crystal & symmetry & case & theory & remark & top optical phonon [cm⁻¹] \\
\hline
α-YC₂ & - & -1% axial strain in the [110] direction & CHGNet 0.3.0 (machine-learned potential) & without LO-TO splitting & 1598 \\
InCuNiHf & F4̄3m, No. 216 & - & r2SCAN meta-GGA & without LO-TO splitting & 182 \\
FeCo4Ni & P3m1 & - & r2SCAN meta-GGA & without LO-TO splitting & 305 \\
Al₈NP₇ & P4̄m2, No. 115 & - & GFN1-xTB (tight binding) & without LO-TO splitting & 408 \\